{"formula": "gaseous Ru(acac)3", "case": "name: tris(acetylacetonato)ruthenium", "xc": "G0W0@ωB97X-D3(BJ)//ωB97X-D3(BJ)", "remark": "not checked against measurements", "binding energy of occupied level 25 (counted from the highest, with levels of like energy grouped) [eV]": 14.7, "binding energy of occupied level 26 (counted from the highest, with levels of like energy grouped) [eV]": 15.0, "binding energy of occupied level 27 (counted from the highest, with levels of like energy grouped) [eV]": 15.9, "binding energy of occupied level 28 (counted from the highest, with levels of like energy grouped) [eV]": 16.3, "binding energy of occupied level 29 (counted from the highest, with levels of like energy grouped) [eV]": 17.1, "binding energy of occupied level 30 (counted from the highest, with levels of like energy grouped) [eV]": 17.7}
{"formula": "gaseous Mo(iPrCp)2", "case": "name: bis(isopropylcyclopentadienyl)molybdenum", "xc": "G0W0@ωB97X-D3(BJ)//ωB97X-D3(BJ)", "remark": "not checked against measurements", "binding energy of occupied level 25 (counted from the highest, with levels of like energy grouped) [eV]": 19.5, "binding energy of occupied level 26 (counted from the highest, with levels of like energy grouped) [eV]": 22.1, "binding energy of occupied level 27 (counted from the highest, with levels of like energy grouped) [eV]": 22.2, "binding energy of occupied level 28 (counted from the highest, with levels of like energy grouped) [eV]": 25.0, "binding energy of occupied level 29 (counted from the highest, with levels of like energy grouped) [eV]": 26.6}
{"formula": "gaseous Cu(acac)(C2Me2)", "case": "name: (acetylacetonato)(2-butyne)copper", "xc": "G0W0@ωB97X-D3(BJ)//ωB97X-D3(BJ)", "remark": "not checked against measurements", "binding energy of occupied level 25 (counted from the highest, with levels of like energy grouped) [eV]": 22.2, "binding energy of occupied level 26 (counted from the highest, with levels of like energy grouped) [eV]": 23.5, "binding energy of occupied level 27 (counted from the highest, with levels of like energy grouped) [eV]": 24.0, "binding energy of occupied level 28 (counted from the highest, with levels of like energy grouped) [eV]": 24.1, "binding energy of occupied level 29 (counted from the highest, with levels of like energy grouped) [eV]": 25.3, "binding energy of occupied level 30 (counted from the highest, with levels of like energy grouped) [eV]": 30.8}